First-principles data

Crystal  Case  Functional  Voronoi spin population of the atom [electrons]
c-silicon  Cᵢ defect, charge +1, spin 1/2, about C2v symmetry, nucleus: Si with 1 C at 1.85 Å and 3 Si at 2.34 to 2.45 Å, 1.85 Å from the atom with the most spin, mean of 2 alike  DD-PBE0 on HSE06 geometries  0.018